{"compound": "Fe6O7F5", "space_group": "Pm", "method": "r2SCAN+U", "shortest Fe–O bond length [angstrom]": 1.86, "shortest Fe–F bond length [angstrom]": 2.01}